| formula | case | functional | remark | result |
|---|---|---|---|---|
| reaction Ir(cyclo[CCH2CH2CHCHCH2CH2CH])* → Ir* + cyclo[CCH2CH2CHCHCH2CH2CH]* on Ir(111) precovered with 3.9 N per nm² | supercell area of 1.03 nm² | r2SCAN+rVV10//rev-vdW-DF2 | the same calculation in rev-vdW-DF2 missed its lab check on clean surfaces' barriers; the layer rearranges into a higher form than its reference, and a lower one may exist; a lower path may have been missed; DFT didn't follow the whole path; the saddle is mainly another motion than the bond's breaking | E_TS − E(separately adsorbed products) 1.51 eV |
| surface reaction Ni(CO)4(a) → Ni(CO)3(a) + CO(a) on Si-terminated NiSi2(111) with Ni preadsorbed at 15.6 atoms nm⁻² | supercell area of 1.15 nm² | rev-vdW-DF2 | this method missed its lab check on clean surfaces' barriers; the saddle is mainly another motion than the bond's breaking | E_TS − E(separately adsorbed products) 2.86 eV; transition-state level on the energy profile, with the gas-phase reactant as zero -1.04 eV |
| AlH(CH3)2* → AlH(CH3)* + CH3* on Al/Ni-terminated NiAl(110) with 22.4 Ni/nm² preadsorbed | supercell area of 0.94 nm² | r2SCAN+rVV10//rev-vdW-DF2 | the same calculation in rev-vdW-DF2 missed its lab check on clean surfaces' barriers; may include the slab's own magnetism; an adsorbed state may be short-lived; the surface itself rearranges; the program warned about an electronic state; the layer rearranges into a lower form than its reference | E_TS − E(separately adsorbed products) 0.52 eV |
| transfer of one hydrogen atom from SiH2I2* to the surface, leaving SiHI2*, on Ni/Si-terminated NiSi(111) at an initial coverage of 7.8 Ni* per nm² | supercell area of 1.16 nm² | r2SCAN+rVV10//rev-vdW-DF2 | the same calculation in rev-vdW-DF2 missed its lab check on clean surfaces' barriers; an adsorbate has partly split; an adsorbed state may be short-lived; the path may rise further; only an estimate, as no saddle converged; further bonds break past the saddle; the top lies below the separated reactants or products | E_TS − E(separately adsorbed products) -0.20 eV |